First-principles data

At the r²SCAN+rVV10 level, the reaction Zr-O + NH3 → Zr-NH2 + H-O of one molecule with one Zr-O bond in amorphous-phase ZrSiO4 (single representative site, r(Zr–O) = 2.19 Å, 7 O on the attacked Zr, 1 Si + 2 Zr on the leaving O, angles to the bond 102°/105°) (remark: this method missed its lab check on reaction energies; a learned potential made the glass; other bonds change too; the search is unsure in glasses with a metal; includes a lasting rearrangement of the glass) shows a free energy of reaction (each gas at 1 bar, 25 °C) of 1.11 eV, a free energy of reaction (each gas at 1 bar, 400 °C) of 1.78 eV and a free energy of reaction (each gas at 1 bar, 900 °C) of 2.61 eV. At the transition-state theory with Eckart tunneling on r²SCAN-D4//ωB97X-D3(BJ) level, the gas-phase abstraction Si(CH3)4 + NH2 → Si(CH2)(CH3)3 + NH3 shows a log10 of the rate constant in cm³ molecule⁻¹ s⁻¹ (100 °C, high-pressure limit) of -13.5, a log10 of the rate constant in cm³ molecule⁻¹ s⁻¹ (200 °C, high-pressure limit) of -13.3, a log10 of the rate constant in cm³ molecule⁻¹ s⁻¹ (300 °C, high-pressure limit) of -13.2 and a log10 of the rate constant in cm³ molecule⁻¹ s⁻¹ (400 °C, high-pressure limit) of -13.0. At the binary-encounter-Bethe (BEB) theory on G0W0 levels//ωB97X-D3(BJ) level, gaseous Nb(NtBu)Cl3 (name: (tert-butylimido)trichloroniobium) (remark: not checked against measurements) shows an electron-impact ionization rate coefficient (Maxwellian electrons, kT = 2 eV) of 5e-16 m³/s, an electron-impact ionization rate coefficient (Maxwellian electrons, kT = 3 eV) of 4.8e-15 m³/s, an electron-impact ionization rate coefficient (Maxwellian electrons, kT = 5 eV) of 3.5e-14 m³/s and an electron-impact ionization rate coefficient (Maxwellian electrons, kT = 10 eV) of 1.9e-13 m³/s. At the HSE06 hybrid DFT level, Cd on Si's site in beta-Si3N4 in P63/m (charge -1, spin 1/2, about Cs symmetry, nucleus: N with 3 Si at 1.72 to 1.74 Å, 2.73 Å from the atom with the most spin, mean of 2 alike) shows an isotropic ¹⁴N hyperfine coupling a of 1.57 MHz, an axial ¹⁴N hyperfine coupling b (A∥ = a + 2b) of 1.54 MHz, a quadrupole coupling eQVzz/h of ¹⁴N of -2.31 MHz, a field-gradient asymmetry η of 0.13, a net spin on the atom (in its Voronoi cell) of 0.023 electrons and a net s spin on the atom (in its PAW sphere) of 0.001 electrons.